Computed values

Crystal  Space group  System  measured  Functional  Remark  Result
copper gallium oxide (CuGaO2)  Pm  -  CuGaO2 (R-3m): density 6.034 g/cm³ (X-ray)  GGA-PBEsol  -  density 5.949 g/cm³; mean distance to the nearest neighbour 1.886 Å; lattice constant a 5.401 Å; lattice constant b 6.671 Å; lattice constant c 5.406 Å; β of the conventional cell 108.7 °
CCl3F3Si  C2/m  -  -  r2SCAN+D3(BJ)  doubtful  hole mass (harmonic mean over directions) 2.701 m_e
Cs2Te3  Cmc21  -1% uniaxial strain along [100]  -  r²SCAN  -  electron effective mass 0.43 electron masses
ordered Hg0.8Zn0.2Se0.4Te0.6  R3m  +1.5% shear deformation between [0001] and [1-100]  -  r²SCAN  -  energy relative to the unstrained cell 0.291 meV/atom; shear stress 0.197 GPa
ordered SnS1.2Te0.8  P3m1  biaxially strained by -0.8% in the (0001) plane  -  TM  -  density of states within about 0.4 eV of the Fermi level 0.291 states/eV per atom
Ta4AlW5  P4/mmm  -  -  r2SCAN+rVV10  -  density of states within about 0.2 eV of the Fermi level 0.689 states/eV per atom
ordered GaTe0.25Se0.75  Cm  +1.6% uniaxial deformation along [010]  -  rev-vdW-DF2  -  electron effective mass 0.09 electron masses
PtS3SeTi  Pm  -  -  SCAN+rVV10  doubtful  electron effective mass 0.47 electron masses